Q: What does DFT-HSE06 give for Li6Sb2S7 (space group C2/m)?
A: The computed Eg (with SOC) is 0.00 eV.

Task: estimate the DFT-r2SCAN result for Y2Pt2Zn15 (space group R-3m).
Answer: computed Eg (with SOC) 0.00 eV

Q: What does DFT-r2SCAN give for Pd4PtIn5 (space group P4/mmm)?
A: The computed Eg (with SOC) is 0.00 eV.

Q: What does r2SCAN+rVV10 give for Br5Hg2Pa (space group I4/mmm)?
A: The computed Eg (with SOC) is 0.00 eV.

Q: What does DFT-r2SCAN give for Ir2RhSn2Y3Zn (space group Amm2)?
A: The computed Eg (with SOC) is 0.00 eV.

Task: estimate the DFT-r2SCAN result for RuScTa2 (space group Immm).
Answer: computed Eg (with SOC) 0.00 eV

Task: estimate the DFT-HSE06 result for Ac3BiRb4S8 (space group R-3m).
Answer: computed Eg (with SOC) 2.89 eV

Task: estimate the r2SCAN+rVV10 result for IrMnTe4 (space group P2/m).
Answer: computed Eg (with SOC) 0.00 eV

Q: What does r2SCAN+rVV10 give for AgBr4Fr2 (space group I4/mmm)?
A: The computed Eg (with SOC) is 0.00 eV.

Task: estimate the DFT-r2SCAN result for Y2TiPt2In3 (space group Amm2).
Answer: computed Eg (with SOC) 0.00 eV

Task: estimate the DFT-r2SCAN result for FeGe2IrMg2 (space group Ibam).
Answer: computed Eg (with SOC) 0.00 eV

Task: estimate the DFT-r2SCAN result for AuCoLa6Ru2 (space group R3).
Answer: computed Eg (with SOC) 0.00 eV